First-principles data

r2SCAN+rVV10 predicts that a free-standing β-Ga$_2$O$_3$ (010) slab (C2/m phase) with 10 cation layers (indexed on a 12.2 × 3.0 × 5.8 Å cell, at -2% biaxial strain, bare) (remark: this method missed its lab check) has an interlayer relaxation between cation layers 2 and 3 relative to the bulk (numbered from the surface, averaged over both faces) of -2.8 %, an interlayer relaxation between cation layers 3 and 4 relative to the bulk (numbered from the surface, averaged over both faces) of 1.8 %, an interlayer relaxation between cation layers 4 and 5 relative to the bulk (numbered from the surface, averaged over both faces) of -1.0 % and an interlayer relaxation between cation layers 5 and 6 relative to the bulk (numbered from the surface, averaged over both faces) of 0.8 %.